First-principles data

Co3 Cs2 F12 Sc1 in P-1, no. 2 / HSE06 / magnitude of the largest Co magnetic moment within atomic spheres: 3.18 μ_B / magnitude of the largest F magnetic moment within atomic spheres: 0.12 μ_B
Bi1 Ni1 O6 Sb1 in P42nm, no. 102 / HSE06 / magnitude of the largest Ni magnetic moment within atomic spheres: 1.72 μ_B
Ge1 Mo1 O2 in P2/c, no. 13 / HSE06 / magnitude of the largest Mo magnetic moment within atomic spheres: 1.57 μ_B
Ba1 I1 Mn1 O2 in Cmcm, no. 63 / HSE06 / magnitude of the largest Mn magnetic moment within atomic spheres: 3.24 μ_B
Mg2 S8 Sc3 Ti1 in R-3m, no. 166 / HSE06 / magnitude of the largest Ti magnetic moment within atomic spheres: 0.81 μ_B
Ba2 F8 Nb1 in Cm, no. 8 / HSE06 / magnitude of the largest Nb magnetic moment within atomic spheres: 0.50 μ_B
C12H16CuN4O4 in P21/c, no. 14 / HSE06 / magnitude of the largest Cu magnetic moment within atomic spheres: 0.76 μ_B
Au1 F8 Pd2 in C2/m, no. 12 / HSE06 / magnitude of the largest Pd magnetic moment within atomic spheres: 0.60 μ_B / magnitude of the largest Au magnetic moment within atomic spheres: 0.58 μ_B
Cl6 H1 Ni1 Rb2 in C2/m, no. 12 / HSE06 / magnitude of the largest Ni magnetic moment within atomic spheres: 1.10 μ_B
NaCo2(SeO4)2(OH)·H2O in Cm, no. 8 / HSE06 / magnitude of the largest Co magnetic moment within atomic spheres: 2.61 μ_B
Li2SrCoO4 in I-42m / HSE06 / magnitude of the largest Co magnetic moment within atomic spheres: 3.11 μ_B / magnitude of the largest O magnetic moment within atomic spheres: 0.36 μ_B
CuC2N8·H2O in C2/c / HSE06 / magnitude of the largest Cu magnetic moment within atomic spheres: 0.74 μ_B